DFT results

crystal  symmetry  system  theory  remark  classical e⁻ capture barrier (CCD curve crossing, q_initial = +1) [eV]  activation barrier for capture of an electron at charge +1, Marcus model [eV]  classical hole capture barrier at charge 0 from the configuration coordinate diagram [eV]
HfO2  Pca21  interstitial H, net spin 0 μB at charge +1 and 1 μB at charge 0  DFT-HSE06  one charge is never the lowest (negative U); from an extrapolated curve; such barriers missed their lab check, and real ones can be far lower  0.10  0.12  2.05